Calculations on zvyagintsevite (Pd3Pb) with r2SCAN meta-GGA (remark: doubtful: the average over energy may be far from the value at the Fermi level itself, and can even change the other way) yield a density of states within about 0.2 eV of the Fermi level of 0.334 states/eV per atom.